Simulation summary

Formula	System	Method	Remark	Activation energy in the easiest direction minus the bulk's [eV]	Activation energy in the easiest direction minus the bulk's, plus the segregation energy [eV]
Mg diffusion along the (10-12)[1-210] symmetric tilt grain boundary in hcp Ru	-	RPBE	the same calculation in r2SCAN missed its lab check; may depend on the cell's width	-1.02	-1.60
Ta diffusion along the coincidence interface of Mo(001) with TiN(001)	matched at 8:9 surface cells, rotated by 45°, TiN strained by -0.7% and -0.7%	r2SCAN meta-GGA	this method missed its lab check; an idealized interface; may depend on the cell's width	-1.73	-2.08